We ran DFT-r2SCAN on Bi substituting for Li in MnPd2Li (Fm-3m) (1 in 8) and found that its density of states N(E) averaged over approximately E_F ± 0.4 eV is 0.302 states/eV per atom, its spin polarisation near the Fermi level is -9.17 % and its maximum atom-resolved spin moment is 4.153 μB.